DFT results

With dielectric-dependent PBE0, we obtain for a GaN channel with an a-P0.9Hf0.1O2.45 dielectric (remark: a learned potential made the glass) a calculated insulator gap of 9.157 eV. Calculations on a 4H-SiC channel with an a-Ga2Zr2O7 dielectric with r²SCAN (remark: a learned potential made the glass) yield an insulator density of 4.960 g/cm³ and an insulator's optical permittivity of 3.834. With r2SCAN+rVV10, we obtain for AgGaSe2 (103) covered by Ta2C (0001) a shortest distance across of 2.50 Å and an interface dipole of 0.28 eV. With r²SCAN, we obtain for a GaN channel with an a-Mg0.6Ga0.4O1.2 dielectric (remark: a learned potential made the glass) an insulator density of 3.887 g/cm³ and an insulator's optical permittivity of 3.088. With r²SCAN, we obtain for the ZrGa2/Si (100) contact an interface energy of 0.95 J/m². Calculations on the Pt (001)–Ta2O5 (110) (B-type pentoxide structure) interface with r2SCAN+rVV10 with HSE06 band edges yield an electron barrier of 2.28 eV. In the lab, Pt on Ta2O5 shows a Schottky barrier for electrons of 0.7 eV (film, in Pt/Ta2O5/HfO2-x/Ti memristor stack). Calculations on MgGeAs2 (001)/MgSiAs2 (001), fit 2 with r2SCAN+rVV10 (remark: not checked against measurements) yield a valence offset (film less substrate) of 0.17 eV and a conduction offset (film less substrate) of -0.06 eV. Calculations on Fm-3m Rb2Se(110) on Pnma SrZrO3(001) with r2SCAN+rVV10 yield a work of separation of 0.78 J/m², a shortest distance across of 2.85 Å and an interface dipole of -1.28 eV. Calculations on the Ta2C/β-Ga2O3 (010) contact with r2SCAN with HSE06 band edges (remark: this method failed its lab check) yield an electron barrier of 0.20 eV and a hole barrier of 3.98 eV. Calculations on PrOBr (001) covered by ZrSiO4 (110) with r2SCAN+rVV10 yield a work of separation of 0.19 J/m², a shortest distance across of 3.14 Å and an interface dipole of 0.05 eV. Calculations on the junction between In0.1875Al0.8125As0.8125P0.1875 and In0.875Ga0.125P on a (001) In0.375Ga0.625As substrate with HSE06 with spin–orbit coupling yield an electron barrier from the first layer into the second of -0.368 eV, a hole barrier from the first layer into the second of 0.013 eV, a calculated first layer's gap of 1.808 eV and a calculated second layer's gap of 1.453 eV. Calculations on InP (110) covered by Fe3O4 (110) with r2SCAN+rVV10 (remark: this method failed a lab check: work of separation) yield a work of separation of 1.09 J/m². Calculations on ScCu2Ga on 3C-SiC(001) with r²SCAN yield an interface energy of 1.52 J/m². With r2SCAN+rVV10, we obtain for BaMg2P2 (10-11) covered by BaAg5 (10-10) (remark: this method failed a lab check: work of separation) a work of separation of 1.09 J/m². With r²SCAN, we obtain for largely disordered Ca3Ba on amorphous HfO2 with 2 O/nm² between them (remark: a learned potential made the glass) a work function of the parted electrode of 2.781 eV and a unrelaxed work of separation of 2.835 J/m². With r2SCAN+rVV10, we obtain for ThOTe (001) covered by tetragonal GeO2 (100) a work of separation of 0.24 J/m², a shortest distance across of 3.27 Å and an interface dipole of 0.43 eV.